DFT results

- CaCu5-type YCu5 (P6/mmm): PBEsol + Boltzmann transport (remark: the same calculation in r2SCAN missed its lab check) a-axis phonon-limited resistivity at 295 K 13.5 uOhm cm, phonon-limited electrical resistivity along c at 295 K 5.99 uOhm cm, average electrical resistivity over crystal directions at 295 K, phonon scattering only 9.51 uOhm cm
- two-atom system of uncharged H and K in free space, lowest-lying state found, classical elastic scattering, repulsive part of the interaction, vs. relative kinetic energy: scalar-relativistic ωB97M-V (remark: not checked against measurements) momentum-transfer cross section at 100 eV 0.831 Å², momentum-transfer cross section at 300 eV 0.343 Å², momentum-transfer cross section at 1000 eV 0.0967 Å², momentum-transfer cross section at 3000 eV 0.0251 Å²
- 4H-silicon carbide, nitrogen–vacancy defect pair (NC–VSi), 4H polytype, charge -3, on the Si site with 4 C at 1.88 to 1.89 Å and the C site with 4 Si at 1.88 to 1.90 Å, atom: N with 3 Si at 1.76 Å, part of the defect: r2SCAN meta-GGA ground-state q_Bader(N) -2.28 e
- ZnInGaO4 (R3m), Ge on Zn's site, ordered model, charge +2: HSE06 hybrid DFT (remark: its small supercell probably lowers the symmetry) minimum principal value of the onsite force-constant tensor Φii of the germanium atom 28.7 eV/Å², middle eigenvalue of the on-site force-constant matrix of Ge 36.3 eV/Å², largest eigenvalue of the on-site force-constant matrix of Ge 36.4 eV/Å²
- rutile titanium dioxide (P42/mnm, tetragonal), titanium-site aluminum (AlTi), charge +1, spin 1, about Cs symmetry, nucleus: Ti with 6 O at 1.84 to 2.15 Å, 2.15 Å from the atom with the most spin, mean of 2 alike: HSE06 hybrid DFT isotropic part of the ⁴⁷Ti hyperfine tensor 1.42 MHz, ⁴⁷Ti anisotropic hyperfine coupling b (A∥ = a + 2b) -0.08 MHz, ⁴⁷Ti QCC -18.2 MHz, quadrupolar asymmetry parameter ηQ 0.46, ∫(ρ↑ − ρ↓) dV over the atom's Voronoi cell -0.019 electrons, s contribution to the site's PAW-sphere spin magnetisation -0.001 electrons
- SiH2(NEt2)2 adsorbed on α-cristobalite SiO2(101) with 2.4 OSiMe3 and 2.4 OH per nm², 0.61 intact molecules per nm²: RPBE-D3//r2SCAN+rVV10 (remark: not checked against measurements; one of several forms of this termination) adsorption energy, negative when adsorption is favourable -0.63 eV
- atomic O adsorbate on the Cu(111) slab, least strongly bound atom of the O adlayer (5.9 nm⁻², 3 per cell), lowest-energy site, other adatoms remaining on the surface: rev-vdW-DF2 smallest of the three oxygen vibration frequencies in the rigid-lattice approximation 399 1/cm, wavenumber ν̃ of the second highest of three localised oxygen vibrations in a static lattice 441 1/cm, largest of the three oxygen vibration frequencies in the rigid-lattice approximation 481 1/cm
- SiI3CH3* on Si-terminated t-WSi2(112): r2SCAN+rVV10//rev-vdW-DF2 (remark: the same calculation in rev-vdW-DF2 missed its lab check) surface binding energy of the adsorbate, Eb (negative if bound) -0.80 eV, formation energy referenced to gas-phase CH4, SiH4, HI and H2 -2.83 eV
- substoichiometric polar Pca2_1 HfO2 with uncompensated oxygen vacancies occupying 6.25% of the O sublattice, Hf32O60 supercell, cell shape and volume relaxed to zero stress: DFT (PBEsol) (remark: not checked against measurements) direction-averaged clamped-strain static permittivity 23.2, ⟨ε∞⟩ 6.21, κ along the long axis a (static, fixed strain) 21.5, static relative permittivity εr along the b axis at constant strain 25.4, static dielectric constant along the polar c axis at fixed strain 22.7
- Ru (Fm-3m), in tension along [100], other stresses relaxed: DFT (PBEsol) (remark: past the first instability in r2SCAN) true stress at 7.5% elongation 25.4 GPa, true stress at 10% elongation 32.6 GPa, true stress at 12.5% elongation 39.0 GPa, true stress at 15% elongation 44.3 GPa, true stress at 17.5% elongation 48.2 GPa, true stress at 20% elongation 50.6 GPa
- two-atom system of uncharged K and Br in free space, lowest-energy electronic solution found: scalar-relativistic r2SCAN energy difference ΔE between the second-lowest and lowest electronic configurations found at a separation of 0.45 Å 0.18 eV, energy difference ΔE between the second-lowest and lowest electronic configurations found at a separation of 0.5 Å 0.04 eV, energy difference ΔE between the second-lowest and lowest electronic configurations found at a separation of 0.6 Å 0.04 eV, energy difference ΔE between the second-lowest and lowest electronic configurations found at a separation of 0.7 Å 0.93 eV, energy difference ΔE between the second-lowest and lowest electronic configurations found at a separation of 0.8 Å 0.80 eV, energy difference ΔE between the second-lowest and lowest electronic configurations found at a separation of 0.9 Å 0.65 eV
- gas-phase reaction AlH3 → AlH + H2: transition-state theory on ωB97M(2)//PBE0-D3(BJ) with Lindemann falloff (remark: the same calculation in ωB97M-V missed its lab check on main-group rates) lg(k/s⁻¹) at 300 °C in 100 Pa of N2 -14.7
- Lu-Pd-Pb compound Lu2Pd2Pb (P4/mbm, tetragonal), cell and coordinates from the r²SCAN meta-GGA: LAK + Boltzmann transport with a constant mean free path (remark: not checked against measurements) orbital magnetoresistance with the field perpendicular to the current (three-axis average, field × mean free path = 100 T nm) 1.5 %, orbital magnetoresistance with the field perpendicular to the current (three-axis average, field × mean free path = 1000 T nm) 37 %, orbital LMR at B × MFP = 100 T nm (mean of three axes) 0.64 %, orbital LMR at B × MFP = 1000 T nm (mean of three axes) 9.3 %
- Y-O bond scission by aqueous HF2⁻ in Y(OH)2(H2O)-OSi(OH)3 (a model cluster for Y silicate), microsolvated by 3 extra waters, 1 mol/L etchant, metal binds the entering ligand first: r2SCAN-D4/SMD//B3LYP-D4 (remark: this method missed its lab check; includes the metal's uptake of water; the metal may hold too few waters; forms with a further bridge, which can be much lower, were left out) complexation free energy at 25 °C (reactant complex minus separated reactants) -74.3 kJ mol⁻¹, G(TS1) − G(separated reactants) for Y–F formation at 25 °C -69.8 kJ mol⁻¹, G(first intermediate) − G(separated reactants) at 25 °C (intermediate with the bond intact and a new non-water group on the metal) -99.3 kJ mol⁻¹, ΔG of TS2 vs. separated reactants (Y–F formation, 25 °C) -77.3 kJ mol⁻¹, G(INT2) − G(separated reactants) at 25 °C (bond intact, new non-aqua ligand on the metal) -114.7 kJ mol⁻¹, ΔG(TS3, 2 H transfers) vs. separated reactants at 25 °C -103.7 kJ mol⁻¹
- hafnium osmium silicide HfOsSi (Ima2, orthorhombic), after r2SCAN structural relaxation, unit cell with c < a < b: PBEsol + Boltzmann transport with a constant mean free path (remark: the same calculation in r2SCAN missed its lab check; so anisotropic that a polycrystal's value can lie far from the mean) ordinary low-field Hall coefficient RH for B ∥ a at 295 K (negative for electrons) 13.4 ×10⁻¹⁰ m³/C, weak-field ordinary Hall coefficient at 295 K with the magnetic field along the b axis 5.71 ×10⁻¹⁰ m³/C, low-field ordinary Hall coefficient RH at 295 K for B ∥ c -1.80 ×10⁻¹⁰ m³/C, ordinary Hall coefficient R0 in the weak-field limit at 295 K, averaged over directions (negative for electron-like carriers) 5.76 ×10⁻¹⁰ m³/C
- Pd atom dissolved interstitially in amorphous Ta50Si20N30, initially placed in the largest voids and relaxed, averaged over sites: PBEsol on r2SCAN geometries (remark: the same calculation in r2SCAN missed its lab check; a learned potential made the glass; the glass settled further at some sites; single hops understate the barrier to diffusion) energy barrier of the most facile single hop 1.55 eV, saddle-point energy of the lowest-barrier hop relative to bulk Pd 1.29 eV
- clean W(110), reaction HfI4 → HfI3* + I* at a full inhibitor layer of acetic acid (bound by AcOH → C2H3O2* + ½ H2; 7.4 per nm²), less one molecule per cell,, 1.48 nm² supercell: r2SCAN+rVV10 (remark: the inhibitors move aside, over an unknown barrier) q_Bader of the reacting W atom at the transition state 0.17 e, q_Bader of the reacting Hf atom at the transition state 2.15 e, q_Bader of the reacting I atom at the transition state -0.42 e
- Mo(NH)F* dissociation to Mo(NH)* and F* on the Mo/N termination of β-Mo2N(001): r2SCAN+rVV10//rev-vdW-DF2 (remark: the same calculation in rev-vdW-DF2 missed its lab check) ETS − EIS, with the adsorbed reactant as initial state 1.31 eV
- β-Si3N4(0001) (6.0 NH2/nm², 6.0 NH/nm²), O atom (in C5H7O2, which has no bond to the surface; bonded to C; accepting 3 H bonds from N; one of 2 alike) of reacted acetylacetone (enol) (split into C5H7O2 (with no bond to the surface) and H (on N)), coverage 0.67 × 10¹⁴ cm⁻²: PBEsol ΔSCF on r2SCAN+rVV10 geometries (remark: its lab check passed, but had no case like this; other products may be lower) BE(O 1s) relative to E_vac of the surface prior to adsorption (single-line experimental calibration) 534.72 eV
- organosilicate glass (SiCOH) with 25% of its bridges as Si-CH2-Si (Si32C16O48H32 model), reaction Si-O + HCl → Si-Cl + H-O of one molecule with one Si-O bond, for one representative 1.62 Å Si–O bond, attacked Si coordinated by 3 O and 1 C, leaving O by 2 Si, Si–O–Si angle 142°: rev-vdW-DF2 on r2SCAN+rVV10 geometries (remark: barely checked against measurements; the glass is a bond-switching model; probably about 0.2 eV too low, to judge by coupled cluster on molecules; the highest of 2 saddles; the attacked bond doesn't fully break; a higher saddle may lie on the way) saddle-point energy (isolated molecule + pristine glass taken as zero) 1.74 eV, activation energy Ea from the lowest-energy pre-reaction state at the bond 1.93 eV
- gaseous SiI2, name: diiodosilylene: binary-encounter-Bethe (BEB) theory on Hartree-Fock orbitals with an ωB97M-V threshold (remark: not checked against measurements) total electron impact ionisation cross-section at 70 eV 13.7 Å², total electron impact ionisation cross-section at 100 eV 12.4 Å², total electron impact ionisation cross-section at 200 eV 8.86 Å², total electron impact ionisation cross-section at 500 eV 4.79 Å², total electron impact ionisation cross-section at 1000 eV 2.81 Å²
- loss of a C atom from CH2C(C)O* to the Rh(111) surface, leaving CH2CO* + C*: r2SCAN+rVV10//rev-vdW-DF2 (remark: not checked against measurements; the slab's lower magnetic state isn't used) surface reaction energy ΔE, each adsorbate in its own cell -0.39 eV
- cobalt (Co) (P63/mmc, hexagonal), Cu at an Co lattice site, (0001)⟨11-20⟩ edge dislocation,, Burgers vector b = 1/3⟨11-20⟩, dislocation line ∥ ⟨1-100⟩, glide plane (0001), defect spacing along the line 8.7 Å: RPBE nearest-neighbor distance of Cu in the bulk 2.52 Å, Löwdin charge of Cu in the bulk 0.40 e, Hirshfeld μ(Cu), bulk site 0.11 μ_B
- the gas-phase ion-pair formation e⁻ + n-C4F9 → C2F5⁻ + C2F4⁺ + e⁻, parent molecule: nonafluorobutyl radical: B2GP-PLYP-D3(BJ)//ωB97X-D3(BJ) (remark: not checked against measurements) thermodynamic threshold energy at 0 K 9.60 eV
- gaseous bis(ethylcyclopentadienyl)magnesium (Mg(EtCp)2), C atom (bonded to 2 H and 2 C; one of 2 alike), in the isolated-molecule limit: r2SCAN ΔSCF on r2SCAN+rVV10 geometries (remark: its lab check passed, but lacked some of these elements) C 1s core ionization energy (vacuum-level reference, calibrated using one measured peak) 290.53 eV, EB(C 1s) − EB(C 1s of C bonded to 4 H in gas-phase CH4) -0.31 eV, initial-state contribution to the C 1s core-level shift relative to C bonded to 4 H in gas-phase CH4 0.69 eV, screening contribution to the C 1s binding energy shift with respect to C bound to 4 H atoms in gaseous CH4 -1.00 eV
- gaseous ReO2Br, name: bromodioxorhenium: PBE0-D3(BJ)//ωB97X-D3(BJ) (remark: not checked against measurements) vertical IE 9.67 eV, adiabatic IP 9.51 eV, electron affinity at the fixed neutral geometry 2.29 eV, adiabatic electron affinity (AEA) 2.50 eV, vertical detachment energy of the anion 2.68 eV
- polar orthorhombic ZrO2 (space group Pca2_1) with 3.12% of the cations replaced by Sc and 3.12% by Ta, fully relaxed Zr30ScTaO64 supercell, one special quasi-random structure: DFT-LDA (remark: not checked against measurements) computed VBM–CBM gap (counting any defect levels) 3.63 eV
- H-terminated Si(110) (one H per top-layer Si atom), reaction Si-H* + SiH3Cl → Si-Cl* + SiH4, in-plane cell area 1.25 nm², pressure of the gas 10 Pa: transition-state theory on rev-vdW-DF2//r2SCAN+rVV10 (remark: this method missed its lab check on sticking probabilities) Arrhenius activation energy of the reaction from the adsorbed state at 250 °C 1.72 eV, log10 of the forward rate constant from the adsorbed state (s⁻¹) at 250 °C -5.2, log10(k_rev/s⁻¹) at 250 °C -6.6, log10 γ (γ = reaction probability per collision) at 250 °C -18.9
- β-Ga2O3 (C2/m), C on O's site, on the O site with 3 Ga neighbours at a mean 1.87 Å, net spin 1 μB at charge +5 and 0 μB at charge +4: r2SCAN meta-GGA (remark: it has rearranged away from the named sites; the same atoms are lower as another defect; an unsure charge correction; one charge would lose its carrier to a band; this method missed its lab check) E(5+/4+) - E_VBM -0.30 eV, E_CBM - E(5+/4+) 3.32 eV
- gas-phase oxidative addition of HI to W(CO)5 to form WHI(CO)5: CCSD(T)//ωB97X-D3(BJ) (remark: the same calculation in ωB97M-V missed its lab check on transition metals' reaction enthalpies) molar reaction enthalpy ΔrH at T = 298 K -145.5 kJ mol⁻¹
- gas-phase reaction LaCl2 → LaCl + Cl: a collision-limit estimate on ωB97M-V//PBE0-D3(BJ) (remark: not checked against measurements; spin-contaminated; a ground state's spin is unsure) log10 k∞ (s⁻¹), upper bound, 200 °C -40.5, log10 k∞ (s⁻¹), upper bound, 300 °C -30.7, log10 k∞ (s⁻¹), upper bound, 400 °C -23.9
- silylation channel of the gas-phase NiCl2 + SiH4 reaction leading to Ni(SiH3)Cl + HCl: ωB97M-V//ωB97X-D3(BJ) ratio of the Eckart tunneling-corrected to the uncorrected rate constant for the highest TS at 100 °C 1, ratio of the Eckart tunneling-corrected to the uncorrected rate constant for the highest TS at 200 °C 1, ratio of the Eckart tunneling-corrected to the uncorrected rate constant for the highest TS at 300 °C 1, ratio of the Eckart tunneling-corrected to the uncorrected rate constant for the highest TS at 400 °C 1